Simulation summary

When a surface Pd atom (bonded to 9 Pd, and to Cl of the adsorbate; 0.1 Å above the adsorbate-free surface's top heavy atom; one of 6 alike) beside the adsorbed product of the step TiCl4 → TiCl3* + Cl* on clean (111) surface of palladium (coverage 0.95 per nm²) is calculated with r²SCAN ΔSCF on r²SCAN+rVV10 geometries (remark: its lab check passed, but had no case like this; the product may have lower forms), the core-level Pd 3d5/2 binding energy (from the Fermi level, calibrated to one measured line) is 334.88 eV, the core-level Pd 3d5/2 binding-energy shift (relative to the substrate's own line) is -0.20 eV, the initial-state part of the Pd 3d5/2 shift (relative to the substrate's own line) is -0.36 eV and the final-state (screening) part of the Pd 3d5/2 shift (relative to the substrate's own line) is 0.16 eV.